Crystal, Space group, Method, Result
Ga3O6Sc, Pna2_1, r²SCAN, magnetization M 0.00 μB/atom
CsCuLa2Se4, Cmcm, HSE06, calculated smallest valence-to-conduction band separation at the same k-point 1.90 eV
LiSbSe2, Fd-3m, r²SCAN, highest hole effective mass in any crystal direction 0.87 m_0; energy separation to the next band at the valence band maximum 0.68 eV; closest approach in energy of the next band to the lowest conduction band in the vicinity of the CBM 0.29 eV; smallest energy separation to the next band among states near the valence band maximum 0.00 eV; maximum electron or hole effective mass over all directions 0.87 m_0
elpasolite F6NaRb2Sc, -, HSE06, calculated E_gap 9.53 eV
LaO6Ra2Ta, I4/m, r²SCAN, E_form -3.32 eV/atom
NSc2, R-3m, PBEsol with the coupling to phonons, Sommerfeld coefficient 6.44 mJ/(mol K²)
α-yttrium dicarbide, -, r2SCAN+rVV10, width of the transparency window above the lowest plasmon 0.65 eV; hyperbolic bandwidth 0.25 eV; chroma C* 11; CIE L* 97; red–green coordinate a* -3; CIELAB yellow-blue coordinate b* 11
IrMg2Pt, Fm-3m, PBEsol, mean atomic volume 14.8 Å³ per atom
B6CsO12Sb, R3, "HSE06, on the structure from r2SCAN+rVV10", ion-clamped dielectric constant from the HSE06 hybrid functional 2.38
CdGeO5Si, C2/c, HSE06, E_form -1.93 eV/atom
AgPbF3, R3c, G0W0 with spin-orbit coupling, calculated E_gap 4.91 eV
CaN2Sr3Tl2, Amm2, rev-vdW-DF2, E_form -0.66 eV/atom